- Au3Ag7Zn (P3), Cu_Au center, site fraction 1/9: r2SCAN substitutional energy 0.44 eV
- Fe3As(10-10) surface (P63/mmc), 13.0 Å thin film: PBEsol average nearest-neighbor distance 2.444 Å, distance between the top and bottom atomic planes of the slab 11.81 Å, min. internuclear distance 2.374 Å